Within rev-vdW-DF2, the band of the O-H stretch of OH bonded to Al (4 modes per cell) at the reacting site before the step O-H* + HfCl4 → O-HfCl3* + HCl on hydroxylated α-Al2O3(1-102), with 4.1 terminal OH and 4.1 bridging OH per nm² (1.2 nm² cell) is found to have a mean length of the stretching bonds of 0.969 Å.

Within r2SCAN+rVV10, the band of the symmetric Ir-Si stretch of SiH bonded to three Ir (mixed with the bend of IrH bonded to 9 Ir and Si; 2 modes per cell) at the reacting site after the step SiH2Cl* → SiH2* + Cl* (earlier: SiH2Cl2 dissociates at its bond to Cl) on bare Ir(111) (1.0 nm² cell) (remark: one H had left the Si atom beforehand, which the equation doesn't show; the product may have lower forms) is found to have a mean length of the stretching bonds of 2.316 Å, a Cartesian force constant between the bond's two atoms (along the bond) of 9.7 eV/Å² and a share of the named motion in the band of 50 %.

Within r2SCAN+rVV10, the band of the O-H stretch of weakly hydrogen-bonded OH bonded to Si (the lower in wavenumber of 2 such; 3 modes per cell) at the reacting site before the step O-SiMe3* + WF6 → O-WF5* + SiMe3F (earlier: SiMe3(NMe2) binds at O-H and loses NMe2 as HNMe2) on α-cristobalite SiO<sub>2</sub>(101) surface with 4.9 single silanol groups per nm² (lateral cell size 1.6 nm²) is found to have a mean length of the stretching bonds of 0.968 Å, a Cartesian force constant between the bond's two atoms (along the bond) of 47.0 eV/Å² and a hydrogen-bond length from H to O of 2.31 Å.

Within r2SCAN+rVV10, the band of the symmetric C-H stretch of CH3 bonded to N (6 modes per cell) at the reacting site after the step Hf(NMe2)4 → Hf(NMe2)3* + NMe2* on Ru(0001), with a quarter layer of O in hcp hollows (2×2) (1.0 nm² cell) (remark: the product may have lower forms) is found to have a mean length of the stretching bonds of 1.100 Å and a Cartesian force constant between the bond's two atoms (along the bond) of 27.7 eV/Å².

The band of the Ge-S stretch of SH bonded to Ge and Hf (one mode per cell) at the reacting site after the step S-H* + HfCl4 → S-HfCl3* + HCl on SH/H-terminated Ge(100)-(2×1) (one of each per dimer, all SH on the same side of the dimer row) (lateral cell size 1.3 nm²) was studied in rev-vdW-DF2 (remark: the product may have lower forms), where its mean length of the stretching bonds equals 2.357 Å.

Within rev-vdW-DF2, the band of the C-C stretch of CH3 bonded to C (mixed with the rock of CH3 bonded to C; skeletal bend at S bonded to C and two Hf; the higher in wavenumber of 2 such; one mode per cell) at the reacting site after the step OH* + EtSH → SEt* + H2O on hydroxylated (-111)-oriented monoclinic HfO<sub>2</sub> surface with 2.3 × 10¹⁴ terminal and 2.3 × 10¹⁴ bridging OH per cm² (lateral cell size 1.3 nm²) (remark: the product may have lower forms) is found to have a mean length of the stretching bonds of 1.523 Å.

The band of the O-H stretch of OH bonded to Ga (one mode per cell) at the reacting site before the step O-H* + SiMe3(NMe2) → O-SiMe3* + HNMe2 on OH-terminated amorphous InGaZnO<sub>4</sub> (6.9 OH nm⁻²) (lateral cell size 1.2 nm²) was studied in DFT-PBEsol (remark: one small patch, and a learned potential made the glass), where its mean length of the stretching bonds equals 0.971 Å.

Within r2SCAN+rVV10, the band of the O-H stretch of OH bonded to Ga (2 modes per cell) on OH/H<sub>2</sub>O-terminated GaN(0001) (3:1 ratio, all surface Ga atoms capped) (lateral cell size 1.0 nm²) (remark: the slab has an unscreened polarization field) is found to have a mean length of the stretching bonds of 0.965 Å and a Cartesian force constant between the bond's two atoms (along the bond) of 48.4 eV/Å².